Within r2SCAN, K₂SiO₃ (Cmcm, No. 63) is found to have a net spin moment of 0.00 μ_B/atom.
Within r2SCAN, WOsB₄ (P6̄m2, No. 187) is found to have a net spin moment of 0.00 μ_B/atom.
Within r2SCAN, KLa2CuTe4 (P2/m) is found to have a net spin moment of 0.00 μ_B/atom.
SrBNCl₂ (R3m, No. 160) was studied in r2SCAN+rVV10, where its net spin moment equals 0.00 μ_B/atom.